r²SCAN run on indium gallium zinc oxide (InGaZnO4) [No. 10], silver substituting for gallium (Ag_Ga), Ga and Zn ordered in rows, charge 0, atom: Ag with 5 O at 1.99 to 2.17 Å, part of the defect finished: Bader charge of Ag (ground state) = 1.11 e